Computed values

| formula | symmetry | case | theory | remark | result |
|---|---|---|---|---|---|
| H/Si₀.₅Ge₀.₅(100)-(2×1) with two H per dimer (one on each atom) | - | band of the symmetric C-H stretch of CH3 bonded to C (3 modes per cell) at the reacting site after the step Si-H* + Hf(NEtMe)4 → Si-Hf(NEtMe)3* + HNEtMe, in-plane cell area of 1.2 nm² | r²SCAN+rVV10 | one random arrangement of the alloy; the product may have lower forms | harmonic wavenumber (intensity-weighted mean) 3014 cm-1; anharmonic wavenumber (Morse estimate) 2885 cm-1; harmonic wavenumber with D in place of H 2165 cm-1 |
| 4H-SiC | - | native carbon interstitial neighboring interstitial oxygen, 4H polytype, charge -2, C1 symmetry, local vibrational mode: the 3rd highest of 4 found about its light atoms, mainly a stretch of C-O | r²SCAN | may lie within the host's longitudinal optical band | share of the mode's kinetic energy (on the defect's O) 0.35; share of the mode's kinetic energy (on the defect's C) 0.27; share of the mode's kinetic energy (on a C 1.47 Å from the defect's C) 0.11; share of the mode's kinetic energy (on a nearby C, the higher in share of 2 such) 0.06; share of the mode's kinetic energy (on a nearby C, the lower in share of 2 such) 0.04; angle of the motion from the c axis (for the defect's O) 35 degrees |
| cubic ordered AlSb₀.₁₂₅As₀.₈₇₅ | F4̄3m, No. 216 | vanadium atom occupying an aluminum lattice site, ordered alloy, 16e site, 3 As + 1 Sb neighbours at a mean 2.49 Å | HSE06 | this method missed its lab check | highest stable charge 0.00 e; lowest stable charge -1 e |
| pre-reaction complex of the gas-phase ligand exchange W(CH₃)₃Cl₃ + Al(CH₃)₃ → W(CH₃)₄Cl₂ + Al(CH₃)₂Cl | - | multiplicity: singlet | ωB97X-D3(BJ) | - | entropy at 298 K and 1 bar relative to the separated reactants -174.3 J/(mol K); total Hirshfeld charge on the first reactant's atoms 0.27 e |
| cleavage of the Si–N bond in the cluster model Si(OSiH₃)(NH₂)₂–NHSiH₃ of silicon oxynitride by OH⁻ and N(CH₃)₄⁺ in water | - | explicit solvation by 3 extra waters, 1 molar etchant in preassociated form, associative channel | r²SCAN-D4/SMD//B3LYP-D4 | this method missed its lab check; probably overstates the barrier, as another protonated group would leave first; ωB97M-V's Si-N barriers are far below those from measured etch rates | Gibbs energy barrier at 25 °C (largest rise from the reactants or any minimum reached first, even off the path) 61.4 kJ/mol; log10 of the Eyring rate per bond in s⁻¹ (25 °C, 1 mol/L of preassociated etchant) 2.0 |
| O vacancy with added H near the interface of SiO2 on the polar faces of 4H-SiC (model 3) | - | in a-SiO₂ 0.8 Å from interface 1, the Si-face 4H-SiC(0001)/a-SiO₂ interface | r²SCAN | one site in one model; its depth differs with its charge; not checked against measurements | binding energy (positive if bound) relative to interstitial H 5.0 Å into the amorphous SiO2 (Fermi level at the CBM of 4H-SiC) -0.03 eV |
| the reaction Cu(hfac)(vtms)(g) + 1/2 AlH3(N(CH3)3)(g) → Cu(s) + 1/2 AlH2(hfac)(g) + 1/2 Hhfac(g) + vtms(g) + 1/2 N(CH3)3(g) | - | Hhfac: hexafluoroacetylacetone (enol), hfac: hexafluoroacetylacetonate, vtms: vinyltrimethylsilane, SiC5H12 | CCSD(T) with measured sublimation enthalpies | - | reaction enthalpy at 298 K -0.09 eV |
| amorphous oxide of In and Zn in the atomic ratio 1:5 | - | O atom (bonded to 4 Zn; 3.05 Å from the defect) at an O vacancy (charge +2; the missing O was bonded to 4 Zn; nearest metals Zn at 2.2 Å, Zn at 2.2 Å, Zn at 2.3 Å, Zn at 2.6 Å and In at 2.9 Å) | r²SCAN | not checked against measurements; a learned potential made the glass; without the cell's charged background, about 0.2 eV higher per unit of positive charge; with the core hole its sign may differ | initial-state O 1s binding-energy shift (relative to its element's mean in the defect-free film) -0.09 eV; initial-state O 1s binding-energy shift (relative to the same atom without the defect) 0.26 eV |